- magnesium aluminate spinel, molybdenum at the magnesium position, growth conditions chosen to minimise the dopant's formation energy, chemical potentials of 0 eV (Mo) and -3.05 eV (Mg) referenced to the elements: r²SCAN with HSE06 band edges (remark: not checked against measurements) formation energy for EF in the middle of the band gap 2.32 eV
- cubic boron nitride, boron vacancy defect, charge -1, spin 1, about Cs symmetry, nucleus: N with 3 B at 1.49 to 1.51 Å, 2.76 Å from the atom with the most spin: DD-PBE0 on HSE06 geometries ¹⁴N Fermi contact hyperfine constant 19.1 MHz, dipolar hyperfine coupling T of ¹⁴N (A∥ = A_iso + 2T) 9.59 MHz, CQ(¹⁴N) -0.56 MHz, Voronoi spin population of the atom 0.357 electrons
- ZrO2:La (Pca2₁, 6.25% cation-site substitution, 1.56% of O sites vacant for charge balance), no applied stress, one SQS realization with cell contents Zr30La2O63: PBEsol (remark: not checked against measurements) VRH bulk modulus 193 GPa, VRH shear modulus 92 GPa
- am-InGaZnO4, Ga atom (bonded to 4 O; 3.36 Å from the defect) at interstitial H (charge -1; as H on metal; nearest metals Zn at 1.7 Å, In at 1.9 Å, Zn at 2.6 Å, Zn at 3.4 Å and Ga at 3.4 Å): r2SCAN (remark: such values missed their lab check; a learned potential made the glass; usually not the lowest form at this charge) NQCC C_Q for Ga-71 22.6 MHz, EFG tensor asymmetry 0.88
- Ru(0001) (clean surface), C atom (bonded to 2 H and 2 C; one of 2 alike) of intact adsorbed BuOH, at a coverage of 0.99/nm²: PBEsol ΔSCF on r²SCAN+rVV10 geometries (remark: not checked against measurements) core-level C 1s binding-energy shift (relative to C bonded to 2 H and 2 C in gaseous BuOH, 1.52 and 1.52 Å from its heavy neighbours, after adding the adsorbate-free surface's work function) -0.77 eV
- SiO2 in non-crystalline form, reaction Si-O + H2O → Si-OH + H-O of one molecule with one Si-O bond, mean from a sample of 3 typical bonds: rev-vdW-DF2 on r²SCAN+rVV10 geometries (remark: the same calculation in r2SCAN+rVV10 missed its lab check on reaction energies; a learned potential made the glass) overall reaction energy from the free gas molecule and guest-free glass to the product (negative if downhill) 0.52 eV
- aqueous cleavage of the Si-O bond of C8H24O4Si4 (SMILES C[Si]1(C)O[Si](C)(C)O[Si:1](C)(C)[O:2][Si](C)(C)O1, between its mapped atoms) by acid hydrolysis with H3O⁺, 3 extra explicit H2O, [etchant] = 1 M, associative pathway: PBE0-D3(BJ)/SMD//B3LYP-D4 (remark: this method missed its lab check; the change with temperature is unreliable; probably too high, as the hydronium must stay beside the bond) log10(k_Eyring/s⁻¹) per bond at 80 °C with 1 mol/L etchant -3.5, log10(k_Eyring/s⁻¹) per bond at 160 °C with 1 mol/L etchant -2.5
- Cl at the Σ9 (221)[1-10] symmetric tilt grain boundary in fcc Rh, one solute atom per 0.87 nm²: r2SCAN (remark: only its sign was checked against measurements; the host has moments that may be an artifact) Rice-Wang change in work of separation per solute atom, solute at its most stable site on either fracture surface (negative if embrittling) -3.90 eV, change in ideal work of separation per area, solute in its most stable free-surface site on either side -0.72 J m⁻²
- wurtzite-type AlN with indium substituted on 8.33% of the cation sites, (0001) film, -3% biaxial strain, Al44In4N48 SQS cell, homogeneous polarization switching via the h-BN-like structure: r²SCAN+rVV10 mean anion shift relative to the cation sublattice 1.302 angstrom, effective charge of an anion over its travel -2.90 e
- the gas-phase dissociative electron attachment e⁻ + RhF(OH) → RhF⁻ + OH: ωB97M-V//ωB97X-D3(BJ) (remark: not checked against measurements; a ground state's spin is unsure) thermodynamic threshold energy at 0 K 2.21 eV
- the reaction SiI3N(CH3)2* → SiI2N(CH3)2* + I* on Si-terminated hexagonal MoSi2(10-11): r²SCAN+rVV10//rev-vdW-DF2 (remark: the same calculation in rev-vdW-DF2 missed its lab check; the surface itself rearranges) activation barrier relative to the adsorbed reactant 0.25 eV, energy of the activated complex relative to the reactant in the gas phase -0.61 eV
- gaseous NiCl2(py), name: dichloro(pyridine)nickel: B2GP-PLYP-D3(BJ)//ωB97X-D3(BJ) (remark: the singlet is spin-contaminated, so the true gap is probably about twice this) E(singlet) − E(triplet) 0.64 eV